Calculated properties

Compound  Functional  Remark  Result
amorphous SiO2/largely crystalline HfO2 with an oxide layer of 75% Mg and 25% Sr  r²SCAN with HSE06's opening  a learned potential made the glass  computed slab energy gap (E_c − E_v) 4.862 eV
orthorhombic LaRh(111) deposited on cubic indium arsenide (110)  r²SCAN+rVV10  -  minimum distance across the interface d_min 2.55 angstrom; interfacial dipole -1.04 eV
AlxGa1−xAs (x = 0.75)/Al0.25Ga0.75P0.6875Sb0.3125 heterojunction on a (001) GaAs substrate  HSE06 + SOC  -  conduction band lineup (Al0.25Ga0.75P0.6875Sb0.3125 measured from Al0.75Ga0.25As) 0.041 eV; valence band lineup (Al0.75Ga0.25As measured from Al0.25Ga0.75P0.6875Sb0.3125) -0.504 eV; computed band gap E_g of Al0.75Ga0.25As 1.961 eV; computed band gap E_g of Al0.25Ga0.75P0.6875Sb0.3125 1.498 eV
a-B0.8Si0.2O0.64N0.64 in contact with gallium arsenide  dielectric-dependent PBE0  a learned potential made the glass; this method failed its lab check  computed E_g,ins 6.926 eV